Relaxed structures from a DFT study of these cases:
- a Si vacancy with added H near the interface of SiO2 on Si(001) (model 2)
- a Si vacancy near the interface of SiO2 on Si(001) (model 2)

They can include metastable forms and reference structures, such as a clean host or a free molecule. Learned potentials proposed many of the starting structures, and made any amorphous part.

A periodic cell (H6O84Si166, charge +2), relaxed in r2SCAN:
256
Lattice="12.1738 0 0 0 12.1738 0 0.0833 -0.0539 29.9199" pbc="T T T"
H 12.13 8.171 0.069
Si 9.056 6.924 0.19
Si 7.025 10.731 0.544
Si 4.124 5.242 0.648
O 7.85 7.911 0.675
Si 0.925 0.403 0.836
O 8.603 5.552 0.927
H 3.518 1.214 1.141
Si 10.066 2.997 1.103
O 3.899 6.792 1.064
Si 11.152 7.738 1.081
Si 4.905 1.742 1.215
Si 0.031 4.082 1.209
O 2.036 11.413 1.156
Si 10.902 11.634 1.278
Si 7.313 8.826 1.939
O 2.981 9.084 1.901
Si 6.144 0.038 2.216
Si 8.731 4.578 2.236
Si 1.128 2.325 2.315
Si 4.739 3.746 2.36
Si 3.546 7.635 2.413
Si 9.914 1.137 2.502
Si 12.049 6.052 2.457
Si 10.98 9.631 2.469
Si 2.507 10.55 2.459
Si 6.731 4.25 3.542
Si 5.588 7.985 3.521
Si 9.023 9.17 3.637
Si 4.352 11.482 3.624
Si 7.921 0.643 3.652
Si 2.962 2.994 3.681
Si 1.79 6.656 3.7
Si 10.272 5.447 3.827
Si 0.622 10.207 3.835
Si 11.642 1.804 3.893
Si 6.123 6.105 4.903
Si 3.67 1.146 4.984
Si 7.292 2.455 5.009
Si 4.937 9.697 5.028
Si 8.484 10.974 5.036
Si 2.388 4.821 5.054
Si 9.633 7.334 5.058
Si 0.036 12.088 5.143
Si 10.96 3.645 5.174
Si 1.22 8.409 5.167
Si 4.283 5.463 6.316
Si 1.891 0.547 6.43
Si 5.473 1.798 6.377
Si 9.094 3.021 6.441
Si 7.843 6.683 6.419
Si 11.5 7.871 6.444
Si 3.095 9.074 6.41
Si 6.701 10.335 6.428
Si 10.33 11.519 6.429
Si 0.613 4.257 6.494
Si 4.867 3.64 7.728
Si 9.721 1.183 7.777
Si 1.24 2.381 7.781
Si 8.484 4.859 7.784
Si 12.139 6.072 7.829
Si 3.671 7.251 7.756
Si 7.279 8.506 7.795
Si 10.94 9.705 7.804
Si 2.473 10.893 7.789
Si 6.07 12.144 7.778
Si 7.905 0.559 9.129
Si 11.574 1.764 9.129
Si 3.058 3.017 9.131
Si 1.826 6.696 9.135
Si 5.445 7.9 9.149
Si 9.118 9.081 9.149
Si 0.634 10.302 9.147
Si 6.659 4.24 9.151
Si 10.309 5.446 9.164
Si 4.27 11.507 9.175
Si 3.654 1.177 10.507
Si 7.272 2.383 10.48
Si 10.932 3.588 10.47
Si 2.432 4.854 10.473
Si 6.074 6.098 10.506
Si 9.742 7.281 10.53
Si 1.226 8.497 10.546
Si 8.519 10.917 10.491
Si 12.175 12.115 10.518
Si 4.826 9.675 10.58
Si 9.108 2.948 11.821
Si 0.588 4.25 11.802
Si 6.693 10.34 11.843
Si 1.867 0.499 11.88
Si 5.467 1.747 11.894
Si 4.236 5.478 11.858
Si 7.897 6.724 11.861
Si 11.573 7.891 11.909
Si 10.355 11.461 11.871
Si 3.001 9.051 12.001
Si 1.203 2.417 13.119
Si 8.472 4.814 13.082
Si 9.696 1.102 13.181
Si 4.925 3.687 13.198
Si 12.164 6.034 13.221
Si 7.352 8.594 13.231
Si 10.966 9.687 13.334
Si 6.042 12.095 13.273
Si 3.61 7.172 13.38
Si 2.406 10.891 13.383
Si 3.151 2.764 14.336
Si 11.573 1.751 14.433
Si 10.239 5.438 14.446
Si 5.527 7.961 14.53
Si 7.887 0.492 14.591
Si 6.754 4.261 14.57
Si 9.131 9.16 14.731
Si 4.274 11.446 14.729
Si 1.746 6.41 14.825
Si 0.575 10.29 14.783
Si 11.005 3.621 15.685
Si 7.459 2.418 15.835
Si 6.38 6.23 15.827
Si 9.402 7.109 15.895
Si 12.139 0.11 15.998
Si 3.705 1.237 15.976
Si 1.083 8.339 16.099
Si 4.882 9.579 16.141
Si 8.517 10.997 16.175
Si 0.781 4.694 16.527
O 7.882 6.644 16.471
Si 4.205 6.149 16.939
Si 5.62 1.996 17.189
Si 9.418 2.646 17.161
Si 11.412 7.239 17.249
Si 10.123 0.318 17.253
Si 1.768 0.947 17.277
Si 3.177 8.302 17.302
O 12.18 5.808 17.464
Si 6.763 10.017 17.553
O 5.356 3.433 17.899
Si 1.511 3.137 18.2
H 2.157 12.124 18.302
O 5.94 0.936 18.363
Si 4.263 4.431 18.548
O 9.11 3.447 18.569
O 11.106 7.659 18.774
O 2.926 3.582 18.875
O 3.06 8.523 18.917
O 10.248 10.123 18.884
Si 6.04 11.645 19.04
O 0.371 3.271 19.354
Si 10.622 11.636 19.354
O 6.261 7.138 19.466
Si 7.148 8.52 19.457
Si 10.245 8.7 19.642
O 4.59 11.269 19.646
O 8.719 8.185 19.757
O 12.173 11.758 19.836
O 4.847 4.984 19.938
Si 8.951 3.217 20.176
O 7.118 11.693 20.247
O 8.031 1.92 20.416
Si 2.951 8.314 20.531
Si 5.381 6.354 20.61
H 6.627 9.289 20.606
O 9.706 12.057 20.623
O 2.447 0.033 20.772
O 10.403 2.898 20.791
Si 12.004 3.007 20.869
O 8.275 4.468 20.945
O 1.439 7.888 20.907
Si 8.221 0.425 21
O 4.084 7.249 21.005
O 11.068 8.941 21
Si 3.716 11.228 21.006
Si 0.87 0.112 21.116
O 3.217 9.719 21.257
O 0.471 1.639 21.415
Si 0.062 8.094 21.749
O 0.194 4.163 21.911
O 6.3 5.921 21.87
O 11.576 6.644 21.932
Si 7.363 4.75 22.275
O 4.618 11.648 22.262
O 0.627 11.383 22.406
H 8.045 0.358 22.451
O 6.64 3.363 22.714
Si 11.994 5.404 22.864
O 0.319 8.888 23.132
O 8.253 5.223 23.544
Si 0.093 10.431 23.581
O 4.978 1.57 23.697
O 1.128 5.829 23.689
Si 4.632 0.005 23.788
O 10.708 10.8 23.802
O 10.827 5.167 23.93
Si 6.118 2.632 24.07
O 3.178 11.947 24.448
Si 9.425 4.766 24.581
O 9.503 3.157 24.736
O 5.736 11.427 24.677
O 8.216 10.617 24.776
O 7.299 1.836 24.855
O 5.591 6.357 24.931
O 6.305 8.886 24.941
O 0.951 10.668 24.937
O 5.477 3.758 25.018
O 3.215 5.231 24.979
Si 9.723 11.102 25.048
Si 1.63 5.414 25.157
O 9.638 0.536 25.279
Si 6.739 10.382 25.363
Si 8.799 1.908 25.469
Si 4.722 5.097 25.464
Si 2.41 11.048 25.541
O 0.948 3.986 25.571
Si 6.034 7.599 25.861
O 3.283 9.733 25.902
O 9.219 5.476 26.029
O 1.263 6.616 26.186
O 10.315 10.183 26.236
O 2.923 2.52 26.452
Si 1.381 2.924 26.724
O 7.372 7.242 26.697
O 0.461 1.565 26.822
O 4.842 7.904 26.911
O 8.74 2.237 27.05
O 6.693 10.507 26.999
O 2.211 11.816 26.95
H 3.607 2.544 27.128
O 4.722 5.136 27.084
Si 8.277 6.018 27.234
Si 3.722 8.992 27.284
O 12.024 8.501 27.501
Si 1.091 7.423 27.58
Si 11.147 9.879 27.573
Si 0.913 0.251 27.691
O 7.304 4.801 27.712
O 2.427 8.279 27.934
O 12.034 11.21 27.857
O 5.447 2.895 28.064
O 1.182 3.695 28.118
Si 5.771 4.492 28.113
O 5.516 0.274 28.27
O 4.422 10.035 28.327
Si 5.835 10.846 28.357
O 9.286 0.147 28.511
O 9.134 6.572 28.506
Si 8.867 1.713 28.554
O 0.912 6.272 28.73
O 10.027 9.785 28.774
Si 5.867 1.661 29.037
O 1.247 0.768 29.198
O 7.455 1.801 29.334
Si 1.318 4.782 29.278
O 9.876 2.635 29.42
O 5.494 5.107 29.58
Si 9.396 11.082 29.586
O 2.877 4.725 29.77

A periodic cell (H6O84Si166, charge +2), relaxed in r2SCAN:
256
Lattice="12.1738 0 0 0 12.1738 0 0.0833 -0.0539 29.9199" pbc="T T T"
H 12.13 8.205 0.071
Si 9.064 6.952 0.197
Si 7.029 10.755 0.558
Si 4.109 5.268 0.664
O 7.856 7.942 0.671
Si 0.942 0.41 0.821
O 8.603 5.584 0.935
H 3.542 1.241 1.136
Si 10.052 3.011 1.087
O 3.896 6.817 1.078
Si 11.161 7.763 1.088
Si 4.929 1.769 1.228
Si 0.011 4.1 1.232
O 2.055 11.435 1.171
Si 10.911 11.648 1.26
Si 7.321 8.846 1.948
O 2.989 9.107 1.914
Si 6.153 0.059 2.232
Si 8.733 4.599 2.235
Si 1.133 2.34 2.302
Si 4.744 3.772 2.369
Si 3.549 7.657 2.431
Si 9.921 1.154 2.486
Si 12.05 6.078 2.468
Si 10.992 9.66 2.47
Si 2.518 10.572 2.478
Si 6.739 4.282 3.547
Si 5.594 8.008 3.529
Si 9.036 9.194 3.635
Si 4.364 11.5 3.641
Si 7.935 0.667 3.652
Si 2.961 3.014 3.68
Si 1.794 6.678 3.711
Si 10.274 5.468 3.829
Si 0.631 10.227 3.841
Si 11.647 1.815 3.88
Si 6.13 6.132 4.915
Si 3.675 1.171 4.987
Si 7.307 2.485 5.004
Si 4.95 9.716 5.047
Si 8.495 10.999 5.036
Si 2.392 4.842 5.059
Si 9.639 7.358 5.061
Si 0.044 12.111 5.144
Si 10.973 3.662 5.161
Si 1.222 8.433 5.177
Si 4.289 5.482 6.324
Si 1.892 0.564 6.432
Si 5.484 1.83 6.364
Si 9.114 3.046 6.435
Si 7.858 6.709 6.424
Si 11.505 7.892 6.45
Si 3.101 9.094 6.419
Si 6.723 10.354 6.44
Si 10.334 11.544 6.427
Si 0.617 4.272 6.493
Si 4.877 3.659 7.733
Si 6.091 0.012 7.757
Si 9.736 1.211 7.776
Si 1.246 2.401 7.783
Si 8.502 4.881 7.781
Si 12.143 6.088 7.829
Si 3.679 7.275 7.764
Si 7.305 8.525 7.815
Si 10.937 9.733 7.806
Si 2.473 10.918 7.794
Si 7.918 0.591 9.12
Si 11.586 1.784 9.138
Si 3.06 3.036 9.133
Si 6.686 4.254 9.136
Si 1.83 6.709 9.135
Si 0.619 10.324 9.147
Si 4.287 11.555 9.138
Si 10.322 5.465 9.172
Si 5.465 7.925 9.151
Si 9.148 9.098 9.19
Si 3.651 1.192 10.507
Si 7.282 2.4 10.485
Si 10.938 3.608 10.48
Si 2.438 4.873 10.479
Si 6.101 6.107 10.484
Si 1.216 8.516 10.536
Si 4.858 9.752 10.531
Si 8.526 10.959 10.495
Si 12.167 12.136 10.535
Si 9.792 7.284 10.578
Si 9.12 2.954 11.827
Si 0.595 4.255 11.815
Si 4.268 5.511 11.823
Si 6.696 10.406 11.845
Si 1.863 0.506 11.892
Si 5.462 1.78 11.877
Si 7.91 6.74 11.859
Si 3.018 9.15 11.894
Si 10.345 11.487 11.902
Si 11.642 7.861 11.996
Si 1.197 2.42 13.122
Si 8.509 4.831 13.079
Si 9.693 1.13 13.24
Si 4.901 3.699 13.182
Si 3.698 7.332 13.199
Si 7.372 8.644 13.195
Si 6.011 -0.024 13.298
Si 0.137 5.984 13.354
Si 10.967 9.693 13.351
Si 2.38 10.887 13.387
Si 3.1 2.851 14.351
Si 11.612 1.712 14.478
Si 6.741 4.296 14.523
Si 10.259 5.462 14.471
Si 5.535 8.063 14.46
Si 7.844 0.548 14.655
Si 2.119 6.555 14.749
Si 9.11 9.17 14.719
Si 4.216 11.486 14.737
Si 0.554 10.248 14.823
Si 10.781 3.522 15.654
Si 6.264 6.261 15.713
Si 7.216 2.465 15.915
Si 9.294 7.111 15.883
Si 3.504 1.248 15.967
Si 12.088 0.056 16.066
Si 1.073 8.221 16.069
Si 4.807 9.601 16.127
Si 8.423 10.97 16.18
O 7.761 6.649 16.429
Si 3.927 6.145 16.595
Si 9.255 2.46 17.047
Si 5.337 2.004 17.19
Si 11.287 7.215 17.208
Si 10.049 0.187 17.304
Si 3.128 8.283 17.313
Si 1.645 0.943 17.394
Si 6.676 10.015 17.568
Si 11.419 4.123 17.773
O 11.547 5.733 17.932
O 4.908 3.363 17.957
O 5.797 0.936 18.305
Si 3.889 4.573 18.299
H 2.11 12.071 18.339
O 9.759 3.579 18.493
O 2.376 4.004 18.451
O 11.232 8.244 18.452
Si 1.143 2.97 18.647
O 3.076 8.474 18.938
Si 5.949 11.68 19.037
Si 7.2 8.412 19.335
O 6.176 7.135 19.39
O 8.759 7.87 19.389
O 9.841 10.201 19.388
Si 10.474 11.678 19.513
Si 10.172 8.648 19.594
O 4.463 5.155 19.695
O 4.509 11.327 19.684
O 12.056 11.756 19.9
O 8.18 2.092 19.97
Si 9.221 3.309 20.125
O 0.962 2.778 20.242
O 7.064 11.885 20.204
Si 5.258 6.324 20.481
Si 2.936 8.303 20.555
H 6.966 9.198 20.57
O 9.654 0.156 20.748
O 10.582 2.896 20.847
O 2.322 0.008 20.907
Si 8.136 0.707 20.866
O 8.448 4.486 20.903
O 1.426 7.86 20.923
O 10.927 8.47 20.988
O 4.098 7.289 21.078
Si 3.647 11.239 21.051
O 3.193 9.716 21.265
Si 0.748 12.028 21.27
Si 12.07 2.646 21.454
O 6.231 5.707 21.63
Si 12.192 7.778 21.729
O 11.799 6.206 21.769
O 0.126 1.156 22.011
Si 7.379 4.685 22.163
O 0.614 10.774 22.237
H 7.843 0.927 22.276
O 4.593 11.664 22.272
O 6.713 3.263 22.6
O 0.111 3.726 22.6
Si 12.003 5.249 23.051
O 0.068 8.494 23.192
O 8.189 5.213 23.466
Si 12.198 10.08 23.564
O 4.975 1.57 23.719
Si 4.601 0.003 23.805
O 1.121 5.824 23.792
O 10.703 10.668 23.781
Si 6.164 2.61 24.006
O 10.733 5.381 24.013
O 3.125 11.903 24.412
Si 9.343 4.815 24.564
O 9.51 3.202 24.666
O 5.701 11.429 24.702
O 7.345 1.823 24.8
O 0.97 10.42 24.837
O 8.2 10.668 24.78
O 5.574 3.807 24.899
O 5.603 6.402 24.914
O 3.259 5.183 24.959
O 6.313 8.907 24.995
Si 9.734 11.093 25.013
O 9.705 0.548 25.16
Si 1.693 5.41 25.232
Si 8.856 1.913 25.402
Si 4.781 5.102 25.416
Si 6.734 10.412 25.393
Si 2.369 10.953 25.48
O 0.988 3.997 25.647
Si 6.012 7.616 25.9
O 3.303 9.702 25.895
O 9.089 5.478 26.014
O 1.373 6.631 26.246
O 10.307 10.202 26.231
O 2.914 2.441 26.563
O 0.441 1.566 26.84
Si 1.384 2.909 26.792
O 7.315 7.244 26.779
O 4.801 7.882 26.936
O 2.111 11.745 26.859
O 8.815 2.22 26.986
O 4.771 5.117 27.033
O 6.706 10.547 27.024
H 3.626 2.627 27.186
Si 8.237 6.021 27.28
Si 3.711 9.002 27.308
O 12.008 8.501 27.49
Si 1.096 7.447 27.621
Si 11.121 9.875 27.578
Si 0.89 0.23 27.677
O 7.311 4.78 27.78
O 11.994 11.211 27.877
O 2.404 8.339 27.989
O 5.405 2.904 28.075
Si 5.763 4.493 28.127
O 1.164 3.688 28.175
O 5.489 0.288 28.286
O 4.427 10.05 28.327
Si 5.835 10.867 28.381
O 9.285 0.152 28.493
Si 8.886 1.724 28.51
O 9.143 6.579 28.511
O 0.893 6.287 28.753
O 9.994 9.781 28.767
Si 5.863 1.674 29.039
O 1.29 0.731 29.172
O 7.46 1.833 29.256
Si 1.297 4.798 29.316
O 9.877 2.648 29.397
O 5.458 5.14 29.568
Si 9.391 11.096 29.582
O 2.86 4.753 29.791

A periodic cell (H6O84Si166, charge +2), relaxed in r2SCAN:
256
Lattice="12.1738 0 0 0 12.1738 0 0.0833 -0.0539 29.9199" pbc="T T T"
H 12.117 8.175 0.077
Si 9.049 6.946 0.204
Si 7.005 10.744 0.561
Si 4.114 5.256 0.669
O 7.838 7.929 0.681
Si 0.913 0.407 0.844
O 8.59 5.567 0.924
H 3.5 1.228 1.145
Si 10.049 3.008 1.101
O 3.879 6.805 1.078
Si 11.145 7.751 1.1
Si 4.886 1.756 1.235
Si 0.016 4.096 1.224
O 2.023 11.422 1.174
Si 10.886 11.641 1.281
O 2.967 9.097 1.916
Si 7.301 8.836 1.956
Si 6.125 0.051 2.235
Si 8.715 4.589 2.234
Si 1.111 2.334 2.324
Si 4.719 3.759 2.38
Si 3.53 7.647 2.432
Si 9.899 1.151 2.504
Si 12.033 6.063 2.477
Si 10.973 9.649 2.483
Si 2.492 10.561 2.483
Si 5.573 7.997 3.533
Si 6.719 4.262 3.551
Si 9.013 9.182 3.645
Si 4.335 11.492 3.645
Si 7.908 0.654 3.662
Si 2.94 3.004 3.698
Si 1.777 6.671 3.716
Si 10.249 5.452 3.834
Si 11.622 1.81 3.903
Si 0.61 10.219 3.856
Si 6.109 6.115 4.917
Si 3.654 1.161 5.003
Si 7.278 2.466 5.02
Si 4.925 9.707 5.047
Si 8.472 10.985 5.05
Si 2.368 4.835 5.068
Si 9.616 7.34 5.066
Si 10.939 3.652 5.184
Si 1.206 8.422 5.189
Si 0.019 12.103 5.164
Si 4.269 5.468 6.327
Si 1.87 0.56 6.449
Si 5.459 1.809 6.393
Si 7.832 6.693 6.431
Si 3.088 9.085 6.432
Si 6.689 10.346 6.447
Si 10.306 11.536 6.449
Si 9.076 3.031 6.458
Si 0.592 4.269 6.504
Si 11.482 7.873 6.45
Si 4.853 3.65 7.744
Si 9.692 1.196 7.807
Si 1.221 2.401 7.796
Si 8.464 4.869 7.803
Si 12.121 6.082 7.846
Si 3.663 7.256 7.771
Si 7.258 8.51 7.812
Si 10.919 9.705 7.808
Si 2.467 10.913 7.805
Si 6.062 12.156 7.796
Si 11.551 1.788 9.143
Si 3.043 3.025 9.145
Si 1.822 6.694 9.149
Si 0.61 10.306 9.134
Si 7.871 0.593 9.174
Si 6.643 4.253 9.167
Si 10.293 5.453 9.182
Si 5.437 7.893 9.179
Si 9.096 9.096 9.162
Si 4.261 11.53 9.194
Si 3.652 1.198 10.53
Si 7.217 2.414 10.534
Si 10.914 3.606 10.51
Si 2.426 4.858 10.496
Si 6.053 6.087 10.548
Si 9.715 7.293 10.542
Si 1.23 8.511 10.54
Si 8.503 10.928 10.513
Si 12.171 12.121 10.492
Si 4.811 9.685 10.58
Si 0.599 4.222 11.824
Si 1.832 0.513 11.854
Si 9.07 2.97 11.851
Si 4.224 5.464 11.911
Si 7.885 6.717 11.899
Si 11.567 7.909 11.879
Si 6.658 10.374 11.857
Si 10.355 11.513 11.861
Si 5.402 1.858 11.973
Si 2.998 9.062 12.015
Si 1.219 2.361 13.117
Si 9.677 1.128 13.21
Si 8.436 4.815 13.171
Si 12.161 6.054 13.185
Si 7.295 8.601 13.229
Si 6.023 -0.015 13.258
Si 11.014 9.728 13.288
Si 4.759 3.707 13.37
Si 3.585 7.177 13.388
Si 2.425 10.924 13.36
Si 11.563 1.784 14.42
Si 10.314 5.372 14.44
Si 7.853 0.53 14.597
Si 5.489 7.951 14.585
Si 9.138 9.257 14.613
Si 2.858 3.027 14.662
Si 6.688 4.274 14.659
Si 4.259 11.582 14.712
Si 1.687 6.461 14.773
Si 0.604 10.334 14.774
Si 9.5 7.191 15.676
Si 11.226 3.668 15.774
Si 7.484 2.439 15.904
Si 6.554 6.302 15.901
Si 12.158 0.136 15.979
Si 3.688 1.29 16.01
Si 1.412 4.375 16.092
Si 1.285 8.38 16.099
Si 4.886 9.732 16.063
Si 8.548 11.016 16.139
O 8.078 6.765 16.432
Si 11.391 7.64 16.99
Si 9.515 2.647 17.166
Si 10.166 0.283 17.254
Si 1.753 0.97 17.301
Si 5.64 1.929 17.258
Si 3.371 8.505 17.391
Si 6.779 9.997 17.475
Si 4.978 6.707 17.6
O 4 5.467 17.98
Si 1.518 3.188 18.205
O 5.403 3.276 18.16
H 2.044 0.012 18.391
O 5.976 0.783 18.354
O 9.119 3.401 18.585
O 11.107 7.537 18.576
O 10.137 9.961 18.846
Si 4.277 4.141 18.887
O 3.049 8.716 18.988
O 2.9 3.36 19.085
Si 6.075 11.524 19.078
O 5.971 6.957 19.183
Si 7.099 8.359 19.237
O 0.32 3.472 19.289
Si 10.608 11.47 19.312
O 8.643 7.899 19.522
Si 10.164 8.495 19.518
O 4.641 11.122 19.702
O 12.161 11.482 19.812
Si 8.96 3.147 20.182
O 4.857 4.732 20.272
O 7.156 11.569 20.282
O 8.064 1.83 20.438
H 6.576 8.93 20.495
Si 2.927 8.334 20.562
O 9.733 11.943 20.593
Si 5.295 6.227 20.666
O 2.44 12.027 20.727
O 10.42 2.862 20.79
Si 12.022 2.994 20.786
O 8.27 4.405 20.936
O 4.014 7.157 20.935
O 1.399 7.927 20.861
O 10.925 8.684 20.905
Si 0.858 -0.001 21.017
Si 8.264 0.326 21.008
O 0.516 1.566 21.092
Si 3.75 11.144 21.055
O 3.313 9.628 21.425
Si 12.178 8.013 21.701
O 6.44 6.056 21.775
O 11.659 6.51 21.882
O 0.23 4.018 21.962
Si 7.396 4.78 22.263
O 4.627 11.694 22.271
O 0.565 11.432 22.398
H 8.113 0.268 22.46
O 6.562 3.47 22.722
Si 12.045 5.303 22.873
O 0.201 8.894 23.032
O 8.3 5.243 23.517
Si 12.218 10.432 23.544
O 4.96 1.609 23.704
O 1.17 5.768 23.685
Si 4.618 0.041 23.806
O 10.669 10.808 23.797
O 10.858 5.151 23.935
Si 6.097 2.676 24.076
O 3.152 11.958 24.432
Si 9.447 4.78 24.592
O 5.717 11.461 24.696
O 7.307 1.87 24.799
O 9.508 3.175 24.755
O 8.189 10.642 24.787
O 5.592 6.372 24.935
O 6.286 8.911 24.944
O 0.949 10.611 24.873
O 3.223 5.244 25.027
O 5.477 3.772 25.066
Si 9.699 11.115 25.058
Si 1.634 5.403 25.184
O 9.625 0.552 25.276
Si 6.715 10.406 25.383
Si 8.786 1.923 25.472
Si 4.731 5.12 25.507
Si 2.386 11.033 25.511
O 0.958 3.975 25.594
Si 6.029 7.621 25.869
O 3.281 9.734 25.875
O 9.216 5.507 26.023
O 1.229 6.624 26.173
O 10.301 10.189 26.232
O 2.92 2.499 26.507
O 7.372 7.263 26.695
O 0.45 1.565 26.833
Si 1.378 2.917 26.76
O 4.833 7.92 26.911
O 2.165 11.791 26.917
O 8.692 2.236 27.049
O 6.671 10.523 27.013
O 4.739 5.173 27.12
H 3.61 2.591 27.172
Si 8.279 6.045 27.246
Si 3.707 9.009 27.274
O 11.997 8.503 27.498
Si 1.068 7.43 27.577
Si 11.119 9.88 27.582
Si 0.895 0.243 27.695
O 7.312 4.826 27.726
O 2.406 8.293 27.907
O 12.008 11.21 27.857
O 5.448 2.919 28.084
O 1.164 3.699 28.142
Si 5.783 4.514 28.15
O 5.498 0.295 28.278
O 4.394 10.059 28.314
Si 5.812 10.864 28.377
O 9.264 0.153 28.507
O 9.135 6.602 28.511
Si 8.847 1.719 28.56
O 0.908 6.277 28.723
O 9.994 9.793 28.772
Si 5.851 1.676 29.059
O 1.251 0.75 29.196
O 7.441 1.81 29.349
Si 1.312 4.793 29.299
O 9.863 2.644 29.411
O 5.5 5.125 29.613
Si 9.373 11.094 29.595
O 2.88 4.741 29.763
